Simulation summary

[DFT (r2SCAN)] an O vacancy in amorphous In-Ga oxide (In:Ga = 1:1), 180-atom sample no. 8, Fermi level at the conduction band minimum, against ½O2 (remark: a learned potential made the glass; not checked against measurements; corrected for the glass's own relaxation): site-minimum formation energy, charge +2 = 1.72 eV
[HISS] missing O atom with H added, near the boundary of amorphous HfO₂ on amorphous SiO₂, d_int = 0.3 Å (in a-HfO₂, from interface #1) (remark: one site in one model; a lower structure may be missing; not checked against measurements): energy of reaction for passivation, atoms referenced to H₂ molecules, Fermi energy at midgap of a-HfO₂ (negative = exothermic) = -0.52 eV
[DFT (r2SCAN)] low-density amorphous InGaZnO₄ (5.24 g/cm³), O atom (bonded to 1 In, 2 Ga and 1 Zn; 3.06 Å from the defect) at an O vacancy holding one H (charge -1; as H on metal; the missing O was bonded to 1 Ga and 2 Zn; nearest metals Zn at 1.3 Å, Zn at 1.6 Å, Ga at 1.7 Å, In at 3.1 Å and Zn at 3.5 Å) (remark: such values missed their lab check; a learned potential made the glass; metals trap two of the electrons, and in HSE06 such forms are almost never as stable as charge +1): oxygen-17 quadrupolar coupling C_Q = 2.85 MHz, quadrupole asymmetry parameter η = 0.07
[r2SCAN+rVV10//rev-vdW-DF2] step in which adsorbed MoI₂ and adsorbed H react to give adsorbed MoI and adsorbed HI on Mo(110) (remark: this method puts whole depositions too far uphill; a bond is so stretched that an adsorbate may be little more than its pieces): reaction energy with each species adsorbed separately = 2.58 eV
[r2SCAN-D4//PBE0-D3(BJ)] the gas-phase reaction Zn(C2H5)(hfac) → ZnH(hfac) + C2H4, hfac: hexafluoroacetylacetonate (remark: the same calculation in ωB97M-V missed its lab check): molar reaction enthalpy at 298 K = 106.1 kJ mol⁻¹
[HSE06 on r2SCAN geometries] amorphous In-Ga-Zn oxide (In:Ga:Zn = 1:3:2), Ga atom (bonded to 4 O at 1.84 to 1.95 Å), defect-free, quenched sample 3 (remark: such values missed their lab check; a learned potential made the glass): C_Q(⁷¹Ga) = 19.3 MHz
[ωB97M(2)//PBE0-D3(BJ)] gas-phase reaction TiCp(OtBu)3 → TiCp(OH)(OtBu)2 + Me2C=CH2 (remark: not checked against measurements): one-step enthalpic barrier at 298 K = 225.4 kJ mol⁻¹
[DFT (r2SCAN)] near-interface oxygen vacancy in a-Al₂O₃/a-InGaZnO₄, 1.6 Å into the amorphous InGaZnO4 from interface 2, total charge +1, reaction: H in the O vacancy → the vacancy + H on a nearby anion (remark: one path at one site in one model; the products have a lower arrangement; not checked against measurements): Ea,rev = 0.83 eV, ΔE = E_final − E_initial = 0.66 eV
[rev-vdW-DF2] B in place of one Ti atom 4.2 Å below the TiN(100) surface, B relaxes off the site (remark: run without spin, though it may be magnetic): vertical position of B above the clean surface's outermost atoms = -4.83 angstrom, shift of B from its lattice site = 0.92 angstrom, nearest-neighbor B–N distance = 1.49 angstrom, B Bader charge = 2.05 e, largest shift in a host atom's position = 0.29 angstrom
[scalar-relativistic r2SCAN] an isolated pair of neutral Fe and Sr atoms, lowest electronic state found, relative to the separate atoms (remark: not checked against measurements): interatomic potential at 0.25 Å = 10125.6 eV, interatomic potential at 0.3 Å = 6715.2 eV, interatomic potential at 0.35 Å = 4452.2 eV, interatomic potential at 0.4 Å = 3068.9 eV, interatomic potential at 0.45 Å = 2202.0 eV, interatomic potential at 0.5 Å = 1614.2 eV
[PBEsol ΔSCF on r2SCAN+rVV10 geometries] clean (110)-oriented RuAl surface, surface Ru atom (bonded to 6 Al and 4 Ru, and to C and O of the adsorbate; 0.1 Å above the adsorbate-free surface's top heavy atom; one of 3 alike) beside intact adsorbed dicobalt hexacarbonyl tert-butylacetylene, at a coverage of 1.00/nm² (remark: its lab check passed, but had no case like this; its calibration, in a metal, may not carry over; at best metastable, as a reacted form is lower): Ru 3d5/2 binding energy (referenced to the Fermi level, calibrated to one measured line) = 278.97 eV
[r2SCAN+rVV10] amorphous SiO₂ with 4.1 OH/nm², reaction [C5H9O2]* + Mo(CO)6 → [C5H9O2]Mo(CO)5* + CO at a full inhibitor layer of pivalic acid (bound by tBuCOOH + OH* → C5H9O2* + H2O; 2.8 per nm²), surface cell area 1.45 nm² (remark: one patch of a glass that a learned potential made; the slab has a lower form): reacting Mo–O bond distance at the saddle point = 2.77 angstrom, reacting Mo–C bond distance at the saddle point = 2.94 angstrom
[DD-PBE0 on HSE06 geometries] elemental silicon, pair made of a boron substitutional and chromium at an interstitial site, charge 0, spin 5/2, about C3v symmetry, nucleus: Si with 4 Si at 2.35 to 2.36 Å, 4.61 Å from the atom with the most spin, mean of 3 alike: site spin magnetisation (Voronoi-cell integration) = 0.012 electrons
[LAK on r2SCAN geometries] amorphous Ga₂O₃, O atom (bonded to 3 Ga at 1.82 to 1.97 Å), pristine structure from quench run 3 (remark: such values missed their lab check; a learned potential made the glass): oxygen-17 quadrupolar coupling C_Q = 4.85 MHz
[PBE0-D3(BJ)//ωB97X-D3(BJ)] the gas-phase ion-pair formation e⁻ + SbCl2I → SbCl2⁺ + I⁻ + e⁻ (remark: not checked against measurements): thermochemical threshold Eth(0 K) = 7.56 eV
[PBEsol ΔSCF on r2SCAN+rVV10 geometries] Ir(111)-(2×2) with 0.25 ML of O in fcc sites, Zn atom (in C2H5Zn; bonded to C, and to 3 Ir of the surface) of reacted ZnEt2 (split into C2H5Zn (on Ir) and C2H5 (on Ir)), at a coverage of 0.98/nm² (remark: its lab check passed, but had no case like this; its calibration, in a metal, may not carry over; other products may be lower): Zn 2p3/2 binding energy (referenced to the Fermi level, calibrated to one measured line) = 1020.90 eV
[rev-vdW-DF2] atomic B adsorbed on Si-terminated MnP-type RhSi(011) (axes b < a < c) (remark: this method missed its lab check): E_form using BH₃ gas and H₂ gas as references = 0.12 eV
[optB88-vdW//rev-vdW-DF2] CoCp2 adsorbed on Co/Si-terminated CoSi(100) precovered with 20.5 Co per nm², supercell area of 1.56 nm² (remark: the same calculation in rev-vdW-DF2 missed its lab check on clean surfaces; it may split as it lands): adsorption energy (negative values indicate binding) = -1.73 eV, coverage-induced change in adsorption energy from the clean surface (positive if weaker) = -0.32 eV
[LAK on r2SCAN geometries] a-InGaZnO (In:Ga:Zn = 10:1:1), O atom (bonded to 3 In and 1 Zn; 3.31 Å from the defect) at an O vacancy holding one H (charge +1; as H on metal; the missing O was bonded to 2 In and 1 Ga; nearest metals Ga at 2.0 Å, In at 2.4 Å, In at 2.7 Å, In at 3.1 Å and In at 3.3 Å) (remark: such values missed their lab check; a learned potential made the glass): oxygen-17 quadrupolar coupling C_Q = 1.17 MHz
[DFT (r2SCAN)] 4H-SiC (P63mc) with a substitutional Ga concentration of 1.0×10²¹/cm³ (2.08% of C lattice sites), r2SCAN cell dimensions of the dopant-free crystal, periodic neutral dopants, h site 4-fold coordinated by Si, local point group 3m, spin-orbit effects excluded (remark: not checked against measurements; another form is close in energy, and other methods may prefer it): spin magnetic moment per dopant atom = 1 Bohr magnetons, Ga magnetic moment = 0.22 Bohr magnetons, magnetic moment on the nearest neighbors of Ga = 0.17 Bohr magnetons
[scalar-relativistic Hartree-Fock] isolated neutral H–In atom pair, unrestricted formalism, lowest electronic state obtained (remark: unlike r2SCAN's): net unpaired electron count at an internuclear distance of 0.9 Å = 2
[hybrid DFT (HSE06)] magnesium monoxide, pair made of a boron atom occupying a magnesium lattice site and hydrogen at an interstitial site, most stable configuration of each charge state (remark: not checked against measurements): min eig(Pij), elastic dipole tensor, q = +2, EF − E_VBM = 0 (positive for expansion) = 2.1 eV, elastic dipole P_mid (intermediate eigenvalue, positive for outward expansion of the crystal), charge +2, EF = VBM = 6.0 eV, highest principal component of the elastic dipole tensor, P_max (charge state +2, Fermi level at the valence band maximum, positive for expansion of the host) = 14.0 eV
[r2SCAN on r2SCAN+rVV10 geometries] freestanding (100)-oriented tetragonal Hf₀.₅Zr₀.₅O₂ (P42/nmc) thin film with a thickness of 5 cation layers, clean slab, Hf and Zr on alternating planes, indexed to a 3.6 × 3.6 × 5.2 Å bulk cell (remark: not checked against measurements): E_surf (mean of both faces) = 1.66 J m⁻², E_rel (reference: bulk monoclinic P21/c) = 880.9 meV per cation, parent-crystal ΔE vs. bulk monoclinic (P21/c) = 113.7 meV per cation, absolute electrostatic potential energy difference between the vacuum regions on either side of the slab = 0.00 eV
[ωB97M-V//ωB97X-D3(BJ)] GaCl⁻ + PH₃⁺ ion-pair channel of gas-phase GaCl(PH₃) under electron impact (remark: not checked against measurements): thermochemical threshold Eth(0 K) = 9.80 eV
[binary-encounter-Bethe (BEB) theory on Hartree-Fock orbitals with an ωB97M-V threshold] gaseous RuO3F, name: fluorotrioxoruthenium (remark: not checked against measurements; its ionization threshold is unsure; Hartree-Fock's electronic state may differ from DFT's): kiz (Maxwellian, Te = 2 eV) = 3.6e-17 m³/s, kiz (Maxwellian, Te = 3 eV) = 4.5e-16 m³/s, kiz (Maxwellian, Te = 5 eV) = 4.5e-15 m³/s, kiz (Maxwellian, Te = 10 eV) = 3.4e-14 m³/s
[r2SCAN+rVV10//rev-vdW-DF2] Ti(CH3)Cp adsorbed on Si-terminated C49-TiSi2(021) (axes a < c < b) (remark: the same calculation in rev-vdW-DF2 missed its lab check): formation energy relative to Ti(s), CH₄(g) and H₂(g) = 4.30 eV
[DFT (r2SCAN)] amorphous In-Ga-Zn oxide (In:Ga:Zn = 2:3:1), O atom (bonded to 2 In, 1 Ga and 1 Zn; 3.70 Å from the defect) at an O vacancy (charge 0; the missing O was bonded to 1 In, 1 Ga and 1 Zn; nearest metals Ga at 1.4 Å, Zn at 2.0 Å, In at 2.0 Å, In at 3.3 Å and Zn at 3.4 Å) (remark: not checked against measurements; a learned potential made the glass; with the core hole its sign may differ): initial-state O 1s binding energy relative to the average for oxygen in the defect-free film = -0.06 eV, O 1s BE shift (initial state only, same atom, defective minus pristine) = -0.31 eV
[r2SCAN+rVV10] near-interface oxygen vacancy in a-Al₂O₃/a-In₃GaZn₂O₈, 1.4 Å into the amorphous Al2O3 from interface 2, total charge 0, reaction: the O vacancy + H2 → 2 H on its cations (remark: one path at one site in one model; not checked against measurements): TS energy referenced to the separated reactants, neutral site and gas-phase H₂ = 1.31 eV, EFS relative to neutral site + H₂(g) = -0.96 eV
[r2SCAN ΔSCF] amorphous In-Ga-Zn oxide (In:Ga:Zn = 2:1:1), O atom (neighbours Ga at 1.90 Å (which has 6 O), Zn at 2.02 Å (4 O), In at 2.12 Å (5 O), In at 2.29 Å (6 O)), defect-free, quenched sample 3 (remark: not checked against measurements; a learned potential made the glass): ΔBE(O 1s) relative to the O mean in the defect-free film = 0.17 eV
[DFT (LDA)] TiO₂ (rutile), film orientation: (111), biaxial strain: 0%, SG: P42/mnm, axes: ideal rutile cell, a ≤ b, T: 0 K, single domain, constant strain (remark: the same calculation in r2SCAN+rVV10 missed its lab check; undoped rutile TiO2 comes out much too soft): ⟨εs⟩ = 242, out-of-plane static dielectric constant = 272, static κ along the a axis = 196, static permittivity εb = 196, total (ionic + electronic) dielectric constant in the c direction = 335
[DFT (r2SCAN)] gallium mononitride, chromium at an interstitial site (remark: a lower state may be missing): Cr local moment for q = +1 (PAW sphere) = 3.49 Bohr magnetons, Cr local moment for q = 0 (PAW sphere) = 3.02 Bohr magnetons
[LAK on r2SCAN geometries] amorphous In-Ga-Zn oxide (In:Ga:Zn = 2:2:1), H atom (of a hydroxyl; nearest O at 0.984 and 1.87 Å; its O has Ga at 1.94 Å (which has 4 O), In at 2.23 Å (6 O), In at 2.36 Å (6 O)) at interstitial H (charge -1; as a hydroxyl; nearest metals Ga at 2.6 Å, In at 2.6 Å, Ga at 2.6 Å, In at 2.7 Å and Ga at 3.1 Å) (remark: such values missed their lab check, which had only other elements; a learned potential made the glass; it may ionize in a larger cell; metals trap two of the electrons, and in HSE06 such forms are almost never as stable as charge +1): ²H NMR quadrupolar coupling parameter C_Q = 0.239 MHz, quadrupole asymmetry parameter η = 0.06